Calculated properties

1. wurtzite AlN with 16.7% Ca and 16.7% Ti on the cation sublattice, (0001)-oriented film at +1% biaxial strain, single Al32Ca8Ti8N48 special quasirandom structure: HSE06 on r²SCAN+rVV10 geometries (remark: this method missed its lab check) calculated energy gap (counting any defect levels) 2.49 eV
2. wurtzite AlN containing 4.17 at.% scandium relative to total cations, 0 GPa, Al46Sc2N48 quasirandom supercell, single configuration: HSE06 on r²SCAN+rVV10 geometries (remark: this method missed its lab check) calculated energy gap (counting any defect levels) 5.57 eV
3. perovskite SrTiO3 with 6 Ba for Sr in 8 formula units, one quasi-random cell, stress-free, space group Cm: HSE06 on r²SCAN+rVV10 geometries (remark: not checked against measurements) calculated energy gap 3.73 eV
4. P21/c HfO2 with 18.8% of the cations replaced by Al, charge-balanced by O vacancies at 4.69% site concentration, 0 GPa, Hf26Al6O61 quasirandom supercell, single configuration: HSE06 (remark: not checked against measurements) calculated energy gap (counting any defect levels) 5.66 eV